[PBEsol] BaCu2S2 in I4/mmm, (001)-plane biaxial strain: +3% (remark: doubtful): out-of-plane strain normal to (001) = -2.489 %
[PBEsol] rutile GeO2, (001)-plane biaxial strain: +3%: out-of-plane strain normal to (001) = -1.648 %
[PBEsol] IrO2 in P4_2/mnm, (001)-plane biaxial strain: -1.2%: out-of-plane strain normal to (001) = 0.767 %
[PBEsol] ordered AlP0.5As0.5 in P-4m2, (001)-plane biaxial strain: -1%: out-of-plane strain normal to (001) = 1.008 %
[PBEsol] C11b Ti2Pd, (001)-plane biaxial strain: -1.5%: out-of-plane strain normal to (001) = 2.227 %
[PBEsol] ordered Sc0.25Ga0.25Al0.5N in P-42m, (001)-plane biaxial strain: +3.6%: out-of-plane strain normal to (001) = -4.965 %